DFT results

Formula & Case & Functional & Remark & Result \\
\hline
bare Mo(110) & butylphosphonic acid adsorbed, 1.12 nm² cell & transition-state theory on optB88-vdW//r²SCAN+rVV10 & not checked against measurements & molecular desorption activation energy from the local Arrhenius slope at 250 °C 1.84 eV; common logarithm of k$_{des}$ in s⁻¹ for the molecularly adsorbed species leaving intact at 150 °C -2.9; common logarithm of k$_{des}$ in s⁻¹ for the molecularly adsorbed species leaving intact at 250 °C 1.3; common logarithm of k$_{des}$ in s⁻¹ for the molecularly adsorbed species leaving intact at 350 °C 4.2; common logarithm of k$_{des}$ in s⁻¹ for the molecularly adsorbed species leaving intact at 450 °C 6.2 \\
ZrO$_2$ in the antipolar Pbca structure, dual-substituted on the cation sublattice with 3.12% In and 3.12% Ta & zero stress, one Zr$_{30}$InTaO$_{64}$ special quasirandom structure (SQS) & PBEsol & not checked against measurements & E − E_Pca2_1 -11.7 meV per formula unit \\